DFT results

MS-B86bl gives In2GaP2Sb (P3m1) a density of electronic states g(E) within roughly 0.2 eV on either side of the Fermi level of 0.083 states/eV per atom. PET-OMAD-S (machine-learned potential) predicts that LaSc$_2$InN$_4$ (I4/mmm, #139) has a ΔE$_f$ of -1.06 eV/atom. HSE06 predicts that Mg$_2$Hg$_2$ZnS$_5$ (R3m, #160) (-1.5% biaxial strain in the (11-20) plane) has a wavenumber of the lowest-lying optical phonon at the Brillouin zone centre (negative if imaginary) of 22.93 1/cm. WC predicts that LaAuGaAl2 (Imm2) has a density of electronic states g(E) within roughly 0.2 eV on either side of the Fermi level of 0.267 states/eV per atom. HSE06 gives BSi$_2$As (I$\bar{4}$2d, #122) (+1.5% biaxial strain in the (001) plane) an ε$_⊥$ (normal to the (001) plane) of -0.967 %. HSE06 predicts that Pt2Au3 (R-3m) (+2% biaxial strain in the (0001) plane) has a calculated band-gap energy of 0.00 eV. MACE-MPA-0 (machine-learned potential) predicts that TlLiCd$_3$O$_4$ (Cm, #8) has a ΔE$_f$ of -1.15 eV/atom. HSE06+D3(BJ) predicts that Pt$_3$TeS$_5$ (Cm, #8) (+1.5% uniaxial strain along [010]) has a strain energy per atom of 2.271 meV per atom and a uniaxial normal stress (compression negative) of 2.639 GPa. r²SCAN+SOC gives RbCdSbBr3Cl3 (P1) a ΔE$_f$ of -1.32 eV/atom. mBEEF gives LuAu$_4$ (I4/mmm, #139) a volume per atom of 19.2 Å³/atom. PET-OMAD-S (machine-learned potential) gives B19 VPt (Pmma, #51) (+3% uniaxial strain along [001]) (remark: without LO-TO splitting) a maximum zone-center phonon frequency (no LO-TO splitting) of 246 1/cm. SevenNet-l3i5 (machine-learned potential) predicts that CuSnCl$_6$ (R$\bar{3}$, #148) has a volume per atom of 23.4 Å³/atom.